First-principles data

Formula, Space group, Functional, ΔEf [eV per atom]
HfPdGa, P-62m, hybrid DFT (HSE06), -0.84